Simulation summary

At the PBE+U level, CsBe3NiF9 (P-6c2) shows an a of 6.868 angstrom and a lattice constant c of 9.808 angstrom.

At the DFT-PBEsol level, InGa2As3 (R3) shows an a of 7.087 angstrom, a lattice constant c of 20.25 angstrom, a mass density of 5.420 g cm⁻³ and a ⟨dNN⟩ of 2.479 angstrom.

At the DFT-PBEsol level, CuCd4As3 (P-6m2) (at 1.5 GPa) shows an a of 4.695 angstrom, a lattice constant c of 8.632 angstrom, a mass density of 7.436 g cm⁻³, a ⟨dNN⟩ of 2.716 angstrom, a minimum distance from As to its nearest neighbors of 2.580 angstrom and a distance from As to its farthest first-shell neighbor of 3.026 angstrom.

According to DFT-r2SCAN, InGaAlP3 (Cm) (-1.6% isotropic strain within the (100) plane) has an a of 13.21 angstrom, a b of 3.894 angstrom, a lattice constant c of 5.522 angstrom, a mass density of 3.918 g cm⁻³, a ⟨dNN⟩ of 2.379 angstrom and a minimum distance from P to its nearest neighbors of 2.353 angstrom.

According to DFT-r2SCAN, Sn4S5Se2Te (Cm) has an a of 13.05 angstrom, a b of 7.613 angstrom, a lattice constant c of 7.578 angstrom, a mass density of 4.908 g cm⁻³, a ⟨dNN⟩ of 2.634 angstrom and a conventional unit-cell parameter β of 124.2 degrees.

According to DFT-PBEsol, HfZrMo2O8 (C222) has an a of 5.542 angstrom, a b of 10.44 angstrom, a lattice constant c of 5.542 angstrom, a mass density of 6.109 g cm⁻³ and a ⟨dNN⟩ of 2.020 angstrom.

Experimentally, LaFeO3 (perovskite, Pnma) at ambient pressure has a density of 6.631 g/cm³ (from unit-cell volume). According to DFT-PBE, cubic lanthanum ferrite (at 4 GPa) has an a of 3.832 angstrom, a mass density of 7.165 g cm⁻³, a ⟨dNN⟩ of 2.075 angstrom, a minimum distance from Fe to its nearest neighbors of 1.916 angstrom, a distance from Fe to its farthest first-shell neighbor of 1.916 angstrom and a ΔV/V of -2.847 %.

According to DFT-PBE, TaWCo6 (P4/mmm) (uniaxially strained by -1.2% along [110]) has an a of 3.593 angstrom, a lattice constant c of 7.265 angstrom, a mass density of 12.72 g cm⁻³, a ⟨dNN⟩ of 2.524 angstrom, a minimum distance from Ta to its nearest neighbors of 2.524 angstrom and a distance from Ta to its farthest first-shell neighbor of 2.586 angstrom.

According to DFT-PBEsol, Ti2TaWAl8 (Imm2) (uniaxially strained by -0.75% along [100]) has an a of 3.855 angstrom, a b of 7.899 angstrom, a lattice constant c of 12.13 angstrom, a mass density of 6.081 g cm⁻³, a ⟨dNN⟩ of 2.675 angstrom and a minimum distance from Ta to its nearest neighbors of 2.709 angstrom.

According to DFT (LDA), a nanosheet of NbWMoS6 has an a of 3.188 angstrom, a b of 16.56 angstrom, a ⟨dNN⟩ of 2.384 angstrom and a vertical distance between the top and bottom atoms of 3.102 angstrom.

At the DFT-PBEsol level, PtNi3GeSi3 (Pm) (at 6 GPa) shows an a of 5.199 angstrom, a b of 3.412 angstrom, a lattice constant c of 5.663 angstrom, a mass density of 8.729 g cm⁻³, a ⟨dNN⟩ of 2.299 angstrom and a minimum distance from Pt to its nearest neighbors of 2.351 angstrom.

Measurements on ZrTiO4 (orthorhombic, Pbcn) at ambient pressure find a density of 5.15 g/cm³ (theoretical density from unit cell). According to DFT-PBEsol, ZrTiO4 (P-4m2) (at 2 GPa) has an a of 3.471 angstrom, a lattice constant c of 5.121 angstrom, a mass density of 5.465 g cm⁻³, a ⟨dNN⟩ of 1.981 angstrom, a minimum distance from Zr to its nearest neighbors of 2.011 angstrom and a distance from Zr to its farthest first-shell neighbor of 2.011 angstrom.

According to DFT-PBEsol, CdZn4S5 (R3m) has an a of 3.837 angstrom, a lattice constant c of 47.54 angstrom, a mass density of 4.391 g cm⁻³ and a ⟨dNN⟩ of 2.334 angstrom.

At the PBE+D3(BJ) level, NbWS4 (P-6m2) (-1% isotropic strain within the (0001) plane) shows an a of 3.194 angstrom, a lattice constant c of 12.03 angstrom, a mass density of 6.326 g cm⁻³, a ⟨dNN⟩ of 2.429 angstrom, a minimum distance from W to its nearest neighbors of 2.414 angstrom and a distance from W to its farthest first-shell neighbor of 2.414 angstrom.

According to DFT-PBE, Ga6P5As (Pmm2) (-0.8% biaxial strain in the (100) plane) has an a of 3.939 angstrom, a b of 11.67 angstrom, a lattice constant c of 5.490 angstrom, a mass density of 4.264 g cm⁻³, a ⟨dNN⟩ of 2.377 angstrom and a minimum distance from P to its nearest neighbors of 2.364 angstrom.

Experiment gives BaTiO3 (Pm-3m) a = 4.006 Å (cubic perovskite, ceramic, powder XRD Rietveld) and a density of 6.02 g/cm³ (cubic). At the DFT-PBE level, cubic BaTiO3 (Pm-3m) shows an a of 4.021 angstrom, a mass density of 5.954 g cm⁻³, a ⟨dNN⟩ of 2.177 angstrom, a minimum distance from Ti to its nearest neighbors of 2.011 angstrom and a distance from Ti to its farthest first-shell neighbor of 2.011 angstrom.